Within PBEsol on rescaled r2SCAN geometries, the Al-O pair (Al on Mo's site and interstitial O) in Mo [Im-3m] (108-site supercell) (remark: not checked against measurements; the interaction reaches far, so further shells and periodic images may matter) is found to have a binding energy of the lowest-energy configuration found (positive = attractive) of 1.015 eV.
The removal of one surface atom as AgBr(g) on initially bare Ag(100), after adsorbing 9.0 Br per nm² (1.33 nm² cell) was studied in RPBE//r2SCAN+rVV10 (remark: not checked against measurements; a rebuilt layer, which a real surface needn't reach; an upper bound), where its lowest-energy removal cost among the sites examined, any ligands taken off the surface equals 1.29 eV.
The reaction Si-O + HF → Si-F + H-O of one molecule with one Si-O bond in amorphous silicon oxyfluoride (SiOF) whose F atomic fraction is 7% (represented by Si36F8O68) (single 1.63 Å bond picked for low TS energy, attacked Si 4-fold coordinated by O, leaving O 2-fold coordinated by Si, bond angle at that O 132°) was studied in transition-state theory on r2SCAN+rVV10 (remark: not checked against measurements; the glass is a bond-switching model; the highest of 2 saddles; no tunnelling or back reaction), where its base-10 logarithm of the ZPE-inclusive rate prefactor in s⁻¹ at 900 °C equals 11.6.
Within r2SCAN+rVV10, GeH4 adsorbed on hydroxylated monoclinic HfO2(-111), with 2.3 terminal OH and 2.3 bridging OH per nm² (coverage 0.76 per nm², intact) is found to have a surface distortion energy of 0.02 eV, an E_def(adsorbate) of 0.01 eV, an interaction energy of the strained adsorbate and surface in the distortion/interaction analysis of -0.50 eV, a change in nonlocal dispersion energy on adsorption of -0.21 eV, an adsorption-induced change in zero-point energy of 0.06 eV and a maximum harmonic frequency of the adsorbate of 2177 1/cm.
Within r²SCAN, substitutional C on the Al site (C_{Al}) in corundum (aluminum oxide) (in the q = +1 charge state) (remark: such values missed their lab check, which had only other elements) is found to have an average change in aluminum 2p binding energy from its perfect-crystal value for 3 atoms 2.9 Å from the defect center (initial-state approximation) of 0.76 eV, an Al 2p binding energy shift from the defect-free crystal in the initial-state approximation, for one atom 3.1 Å from the defect centre (lower value of 2 site types at this distance) of 0.50 eV and an initial-state Al 2p core-level shift (CLS, binding-energy scale) from pristine bulk for one atom in the shell 3.1 Å from the defect center, higher in value of the shell's 2 site classes of 0.65 eV.
gas-phase dissociative attachment (e + Ge(SiH3) → SiH3 + Ge⁻) was studied in PBE0-D3(BJ)//ωB97X-D3(BJ) (remark: not checked against measurements), where its minimum energy thermochemically required for the reaction at 0 K equals 1.05 eV.
Within ωB97X-D3(BJ), gaseous AlH(OiPr)⁺ (singlet, cation of: hydrido(isopropoxo)aluminium) is found to have a central atom–ligand distance d(Al–H) of 1.542 Å, an Al–O distance of 1.591 Å and a H–Al–O valence angle of 179 degrees.
gaseous Mo(cod)(CO)3 (name: tricarbonyl(1,5-cyclooctadiene)molybdenum) was studied in ωB97M-V//ωB97X-D3(BJ), where its Mo 4d weight in the hole orbital created by vertical ionization equals 67 %, its O 2p weight in the hole orbital created by vertical ionization equals 16 %, its C 2p weight in the hole orbital created by vertical ionization equals 14 % and its root-mean-square orbital radius r_rms of the electron removed by vertical ionization equals 1.8 Å.